Compound, Theory, Remark, ΔE_elec of reaction [eV], "Reaction free energy ΔG(T = 200 °C, p_i = 1 bar for each gas) [eV]", "Reaction free energy ΔG(T = 300 °C, p_i = 1 bar for each gas) [eV]", "Reaction free energy ΔG(T = 400 °C, p_i = 1 bar for each gas) [eV]"
reaction Co(CO)₄(g) + 2 SiH₄(g) → CoSi₂(s) + 4 CO(g) + 4 H₂(g), rev-vdW-DF2, "this method missed its lab check, putting depositions too far uphill", 0.57, -2.52, -3.10, -3.69
reaction Ti(CH3)Cl3(g) + 7/6 Si3H8(g) → TiSi2(s) + 3/2 SiCl2(g) + 25/6 H2(g) + CH4(g), RPBE//rev-vdW-DF2, "this method missed its lab check, putting depositions too far uphill", 0.90, -1.48, -1.94, -2.40
reaction [Al(N(CH3)2)3]2(g) + Cu(P(CH3)3)Cp(g) → CuAl(s) + AlCp(g) + P(CH3)3(g) + 6 CH3NCH2(g) + 3 H2(g), RPBE//rev-vdW-DF2, "this method missed its lab check, putting depositions too far uphill", 7.79, -0.03, -1.41, -2.78
reaction Mo(CH2CHCH2)Cp(CO)2(g) + 3 H2(g) → Mo(s) + 4 C2H4(g) + 2 CO(g), rev-vdW-DF2, "this method missed its lab check, putting depositions too far uphill", 2.43, 0.68, 0.26, -0.13